Compound; Space group; Functional; Remark; Result
Zr3Bi2Sb; Cmcm; SOGGA; -; electronic density of states near the Fermi level (within about 0.4 eV) 0.635 states/eV per atom
orthorhombic Rb3TaSe3Te; Cmc2_1; PBEsol; -; formation energy -0.99 eV atom⁻¹
trigonal ScInPbCl6; P312; HSE06; doubtful: it includes the strain energy of another functional's geometry; formation energy -1.62 eV atom⁻¹
tetragonal Mg5Y; P4/mmm; rSCAN; -; "power reflection coefficient at 589 nm 72.05 %; n at 589 nm 2.179; extinction coefficient at 589 nm 4.591; n at 193 nm 0.344; extinction coefficient at 193 nm 1.465"